Calculated properties

At the PBEsol level, the (010) surface of Ti2Se3 (space group P21/m) (3.5 Å film) shows a work function φ of 4.8 eV.
According to HSE06, the (100) face of tetragonal Zr2Co2Sn (space group P4/mbm, no. 127) (t_film = 3.5 Å) has a work function φ of 3.4 eV.
According to PBEsol, the (110) face of tetragonal WRu2Ga (space group P4/mmm, no. 123) (t_film = 8.4 Å) has a work function φ of 4.9 eV.
According to PBEsol, the (10-10) face of trigonal Sr2MgNiIn6 (space group P-3m1, no. 164) (t_film = 6.0 Å) has a work function φ of 3.5 eV.
According to HSE12s, the (10-11) face of hexagonal Sc2Se (space group P63/mmc, no. 194) (t_film = 8.9 Å) has a work function φ of 3.3 eV.
At the PBEsol level, the (11-20) surface of Mg2Pd3Sn3 (space group P63/mcm) (7.9 Å film) shows a work function φ of 4.6 eV.
According to r2SCAN+rVV10, the (11-20) face of hexagonal CaNiSi2 (space group P63/mmc, no. 194) (t_film = 3.8 Å) has a work function φ of 4.0 eV.
At the BEEF-vdW level, the (010) face of monoclinic Ba4TeI4 (space group C2/m, no. 12) (t_film = 7.3 Å) shows a work function φ of 2.6 eV.
At the BEEF-vdW level, a (100) film of PdAuSn6Sb2 (about 12 Å thick (on the ordered crystal's own axes), with In for the outermost Sn) (remark: doubtful: the cells may differ in a second way, such as a distortion that only some of them made, so their differences needn't come from the stated change) shows a work function φ of 4.2 eV.
According to r²SCAN, the (111) face of cubic Co6BSn2 (space group Fm-3m, no. 225) (t_film = 8.6 Å) has a work function φ of 4.4 eV.
According to HSE06, the (110) surface of MgScRhZn (space group F-43m) (4.5 Å film) has a work function φ of 3.3 eV.
According to r2SCAN+rVV10, the (11-20) surface of Mn2Fe4Co (space group R3m) (6.1 Å film) has a work function φ of 3.9 eV.
At the r²SCAN level, the (10-11) face of rhombohedral Sr4HgPb2 (space group R-3m, no. 166) (t_film = 9.6 Å) shows a work function φ of 2.9 eV.
At the WC level, a thin film exposing the (100) face of Y3Sc7 (~8 Å slab cut parallel to {110} of the cubic parent structure, with Hf occupying the outermost Sc sites) shows a work function φ of 3.1 eV.
According to GAM, the (100) surface of HfNbAg (space group P4/nmm) (8.5 Å film) has a work function φ of 3.6 eV.
At the HISS level, the (001) face of orthorhombic TiNb2Ge6 (space group C222, no. 21) (t_film = 13.5 Å) shows a work function φ of 4.3 eV.
At the LDA level, the (11-20) surface of NiCuSb2 (space group P-3m1) (14.2 Å film) shows a work function φ of 4.8 eV.
At the HSE06 level, the (10-10) face of hexagonal Y3PdAl3Si2 (space group P-62m, no. 189) (t_film = 17.8 Å) shows a work function φ of 2.9 eV.
At the vdW-DF2 level, the (010) face of orthorhombic TiCoNi2Al2 (space group Cmmm, no. 65) (t_film = 12.4 Å) shows a work function φ of 4.6 eV.
According to r2SCAN+SOC, the (100) face of tetragonal MoRh4Pt4 (space group I4/mmm, no. 139) (t_film = 8.2 Å) has a work function φ of 5.1 eV.
According to rVV10, a two-dimensional crystal of monoclinic TaW4S8Se2 (space group Cm, no. 8) (thickness of 2 layers) has a work function φ of 5.7 eV.
According to WC, a thin film exposing the (0001) face of Fe2Al (approx. thickness: 10 Å, orientation: {111} (parent cubic basis)) has a work function φ of 3.6 eV.
According to PBEsol, a thin film exposing the (10-10) face of CrPdP (roughly 11 Å in thickness, outermost Cr sites occupied by Mn) has a work function φ of 4.3 eV.
According to HSE06, the (100) surface of Ta2VRu5 (space group Pbam) (5.3 Å film) has a work function φ of 4.2 eV.
At the HSE06 level, the (100) face of tetragonal RuNiCuAl2 (space group I4mm, no. 107) (t_film = 7.4 Å) shows a work function φ of 4.0 eV.
According to PBEsol, a thin film exposing the (11-20) face of Pt2Al3 (roughly 8 Å in thickness, outermost Al sites occupied by Cu) has a work function φ of 4.8 eV.
According to vdW-DF3-opt1, a thin film exposing the (001) face of CdSn4Se5 (approx. thickness: 15 Å, orientation: {100} (parent cubic basis)) has a work function φ of 4.4 eV.
According to HSE06, the (001) face of monoclinic Ba4PdAu (space group C2/c, no. 15) (t_film = 6.4 Å) has a work function φ of 2.3 eV.
According to PBEsol, the (10-10) surface of Y2ZrIr3 (space group P63/mmc) (9.8 Å film) has a work function φ of 3.5 eV.
According to r2SCAN+rVV10, the (11-20) surface of LaTiNi2Ge2 (space group P-3m1) (8.2 Å film) has a work function φ of 4.0 eV.
At the PBEsol+SOC level, the (100) face of tetragonal MoCr3Rh4 (space group I4/mmm, no. 139) (t_film = 3.7 Å) (remark: not the ground state; doubtful) shows a work function φ of 4.8 eV.
According to HSE06, the (110) face of orthorhombic YPd2Ga (space group Pnma, no. 62) (t_film = 7.6 Å) has a work function φ of 3.9 eV.